| Crystal | Symmetry | Case | Method | Remark | Result |
|---|---|---|---|---|---|
| K$_{2}$HfTe$_{3}$ | C2/m, monoclinic | - | DFT-HSE06 | - | computed E$_{g}$ 2.03 eV |
| Ca$_{3}$CdTe$_{4}$ | P-43m, cubic | - | r2SCAN+rVV10 | - | static ε$_{r}$ 7.0 |
| Sr$_{2}$AuSb | Fm-3m, cubic | carriers: electrons, level: amset, length: 16, thickness: 5, oxide: 1, gates: 2, supply: 0.7, off: -8 | DFT-r2SCAN | with a gap too narrow to bar tunnelling | inverse subthreshold slope of the n-channel FET 77 mV per decade; DIBL of the nFET 100 mV/V |
| La$_{2}$GeCl$_{2}$ | R-3m, rhombohedral | temperature: 900, bands: hse06, carriers: holes, doping: 19 | r2SCAN's bands fitted to HSE06's (with spin-orbit coupling) | - | band-gap energy of the bands employed, from HSE06 with spin-orbit coupling (SOC) 0.66 eV |